Simulation summary

formula  case  functional  remark  result
AlN(10-10) facet whose top Al atoms each carry one OH and whose top N atoms each carry one H  etch step *Al + *NH + HF(g) + NH3(g) → *Al-F + *NH-H + NH3(g) (HF splitting its H-F bond over Al and NH, with NH3 as the proton's relay), 0.93 nm² cell  HSE06-D3(BJ)//r²SCAN+rVV10  the surface is metastable, as it has a lower form  computed gap of the thin slab with its surface states (before the step) 5.85 eV; highest occupied level of the slab (before the step, relative to vacuum) -7.55 eV; lowest unoccupied level of the slab (before the step, relative to vacuum) -1.69 eV
α-quartz SiO₂(10-10) at 7.6 vicinal silanol groups/nm²  etch step (*O)SiF3 + HF(g) + H2O(g) → *OH + H2O(g) + SiF4(g) (HF breaking the last Si-O back bond, with H2O as the proton's relay; once the site has reacted with 2 HF), 1.31 nm² cell  HSE06-D3(BJ)//r²SCAN+rVV10  -  computed gap of the thin slab with its surface states (before the step) 7.28 eV; highest occupied level of the slab (before the step, relative to vacuum) -9.28 eV; lowest unoccupied level of the slab (before the step, relative to vacuum) -2.00 eV; computed gap of the thin slab with its surface states (after the step, with any gaseous product gone) 7.42 eV; highest occupied level of the slab (after the step, with any gaseous product gone, relative to vacuum) -9.48 eV; lowest unoccupied level of the slab (after the step, with any gaseous product gone, relative to vacuum) -2.06 eV
(2×1) Si(100) with one hydrogen atom chemisorbed on each atom of the surface dimers  etch step (*Si)2(*SiH)SiI + I2(g) → (*Si)(*SiH)SiI2 + *SiI (I2 breaking the Si-Si back bond), 1.18 nm² cell  r²SCAN+rVV10  its k-points omit Γ, so the gap may be too wide  computed gap of the thin slab with its surface states (before the step) 1.68 eV; computed gap of the thin slab with its surface states (with the products adsorbed) 1.49 eV
F-terminated Si₀.₅Ge₀.₅(100)-(2×1) with one F per dimer atom  etch step F2(g) → F (on a further Si) + F (on the site's own Si), with the surface's Ge-Si and Si-Ge parted (the first reaction of F2 near the Si-Si back bond of (*Ge)(*Si)SiF2; once the site has reacted with 1 F2), at a site with one Si that starts bonded to F at 1.59, F at 1.59, Si at 2.34 and Ge at 2.38 Å, 1.22 nm² cell  HSE06-D3(BJ)//r²SCAN+rVV10  its k-points omit Γ, so the gap may be too wide; one random arrangement of the alloy; the saddle may be that of another motion  computed gap of the thin slab with its surface states (at the transition state) 1.74 eV
(2×1) Ge(100) with one fluorine atom chemisorbed on each atom of the surface dimers  etch step (*Ge)2(*GeF)GeF + H2O(g) → (*Ge)2(*GeF)Ge(OH) + HF(g) (H2O replacing F), 1.28 nm² cell  HSE06-D3(BJ)//r²SCAN+rVV10  its k-points omit Γ, so the gap may be too wide  computed gap of the thin slab with its surface states (before the step) 1.74 eV; highest occupied level of the slab (before the step, relative to vacuum) -7.59 eV; lowest unoccupied level of the slab (before the step, relative to vacuum) -5.85 eV; computed gap of the thin slab with its surface states (at the transition state) 1.70 eV; computed gap of the thin slab with its surface states (after the step, with any gaseous product gone) 1.74 eV; highest occupied level of the slab (after the step, with any gaseous product gone, relative to vacuum) -7.22 eV
amorphous Si₃N₄ functionalized with NH₂ (4.3/nm²) and NH (4.3/nm²)  etch step (*N)2(*NH)SiF + HCl(g) → (*N)2SiClF···*NH2 (HCl adding across the Si-N back bond (to *NH)), at the Si that starts bonded to F at 1.61, N at 1.70, N at 1.78 and N at 1.82 Å, 1.16 nm² cell  HSE06-D3(BJ)//r²SCAN+rVV10  one patch of a glass that a learned potential made; one site of one small amorphous model; the surface is metastable, as it has a lower form  computed gap of the thin slab with its surface states (before the step) 4.58 eV; highest occupied level of the slab (before the step, relative to vacuum) -5.38 eV; lowest unoccupied level of the slab (before the step, relative to vacuum) -0.80 eV